Calculated properties

Crystal; Space group; Case; Functional; Energy of formation [eV/atom]; expt.
Li3Pb2Cl7; C2/m; -; r²SCAN+rVV10; -1.8; -
hexagonal Ir3Ta2Zr3N; P6_3/mcm; -; DFT (r2SCAN); -1.1; -
tetragonal CsRbN6; P4/mbm; -; DFT (r2SCAN); -0.2; -
Zr5RuSb3; P-62m; no spin; DFT (r2SCAN); -0.7; -
γ-MoC; P-6m2; -; r²SCANh; -0.2; formation enthalpy = -8.4 kJ/mol (simple hexagonal, 298 K)
rhombohedral NaSiB3; R-3m; -; DFT (r2SCAN); -0.2; -
orthorhombic Bi2S2IBr; Pmm2; -; HSE06+D3; -0.5; -
orthorhombic PdCu2Ge; Pmmn; -; DFT (r2SCAN); -0.2; -